Task: estimate the transition-state theory on rev-vdW-DF2//r²SCAN+rVV10 result for the reaction Ru(tmm)(CO)3 → Ru(tmm)(CO)2* + CO* (Ru(tmm)(CO)3 = tricarbonyl(trimethylenemethane)ruthenium) at a full inhibitor layer of (dimethylamino)dimethyl(octyl)silane (bound by SiMe2(nOct)(NMe2) → SiC12H28N* + ½ H2; 1.3 per nm²) on clean Cu(111) surface (cell footprint 1.48 nm², gas pressure set to 10 Pa) (remark: not checked against measurements; from a constrained structure, not a true saddle; the inhibitors move aside, over an unknown barrier; the product can fall back, so it assumes a further step that takes 1 s; the top may be a constrained point on the way into the layer; with estimated vibrations).
Answer: log10(r_net / s⁻¹) per site at 150 °C, competing reactions neglected -10.3, log10(r_net / s⁻¹) per site at 250 °C, competing reactions neglected -9.1 and log10(r_net / s⁻¹) per site at 350 °C, competing reactions neglected -9.6

Q: What does transition-state theory on HSE06-D3(BJ)//r²SCAN+rVV10 give for the reaction O-[C3H9Si]* + Ru(acac)2(CO)2 → O-Ru(acac)(CO)2* + [C3H9Si]acac (Ru(acac)2(CO)2 = bis(acetylacetonato)dicarbonylruthenium) at a full inhibitor layer of (dimethylamino)trimethylsilane (bound by SiMe3(NMe2) + H* → SiC3H9* + C2H7N; 2.8 per nm²), less one molecule per cell, on amorphous SiO2 film surface with an areal OH density of 4.1/nm² (cell footprint 1.45 nm², gas pressure set to 10 Pa) (remark: not checked against measurements; a higher saddle may lie on the way; crowded by its periodic images; one patch of a glass that a learned potential made; the slab has a lower form; with estimated vibrations)?
A: The log10(r_net / s⁻¹) per site at 150 °C, competing reactions neglected is -33.3 and the log10(r_net / s⁻¹) per site at 350 °C, competing reactions neglected is -23.8.

Task: estimate the transition-state theory on ωB97M-V//r²SCAN+rVV10 result for the reaction [C8H17O3P]* + HfCl4 → Cl* + [C8H17O3P]HfCl3* at a full inhibitor layer of octylphosphonic acid (bound by OctPO3H2 + OH* → PC8H17O3* + H* + H2O; 5.0 per nm²) on amorphous HfO2 film surface with an areal OH density of 6.7/nm² (cell footprint 1.19 nm², gas pressure set to 10 Pa) (remark: not checked against measurements; one patch of a glass that a learned potential made; the product can fall back, so it assumes a further step that takes 1 s; the reference layer relaxed to a lower form; the top may be a constrained point on the way into the layer; with estimated vibrations).
Answer: log10(r_net / s⁻¹) per site at 150 °C, competing reactions neglected -15.4, log10(r_net / s⁻¹) per site at 250 °C, competing reactions neglected -15.2 and log10(r_net / s⁻¹) per site at 350 °C, competing reactions neglected -15.0

Task: estimate the transition-state theory on optB88-vdW//r²SCAN+rVV10 result for the reaction Mo(cht)(CO)3 → C10H7MoO3* + H* (by C-H scission; Mo(cht)(CO)3 = tricarbonyl(cycloheptatriene)molybdenum) on clean Co(0001) surface (cell footprint 0.84 nm², gas pressure set to 10 Pa) (remark: r2SCAN+rVV10 missed its lab check on sticking probabilities; a higher saddle may lie on the way; a lower path may exist; assumes that the H is carried off; crowded by its periodic images; other bonds change too; with estimated vibrations).
Answer: log10(r_net / s⁻¹) per site at 150 °C, competing reactions neglected 1.0, log10(r_net / s⁻¹) per site at 250 °C, competing reactions neglected 3.3, log10(r_net / s⁻¹) per site at 350 °C, competing reactions neglected 4.0 and log10(r_net / s⁻¹) per site at 450 °C, competing reactions neglected 4.1